[rVV10] HfNbSnS6 [R3]: compression modulus = 36 GPa
[GGA-PBEsol] Sr3RuFe2S9 [P-3m1]: calculated density = 4.321 g/cc, average nearest-neighbor distance = 2.457 Å, unit cell dimension a = 6.491 Å, cell parameter along the c axis = 8.048 Å, S-site bond length averaged over the 2 nearest neighbours = 2.311 Å
[vdW-DF2] L12 Ag3In, +1.2% uniaxial strain along [110]: calculated energy band gap = 0.00 eV
[GGA-PBEsol] UAuCu4 [F-43m] (remark: not the ground state): average volume per atom = 14.4 Å³/atom